Crystal; Symmetry; System; Functional; Result
ordered Sn0.25Ge0.75O2; C2/m; +0.5% [001] uniaxial strain; DFT (LDA); "hole conductivity effective mass (directional harmonic mean) 1.318 m0; strain energy E_s 0.115 meV/atom"
Re1 S3 Sn1 Te1; P3m1; -; DFT-PBE; density of states within about 0.2 eV of the Fermi energy 0.507 states/eV per atom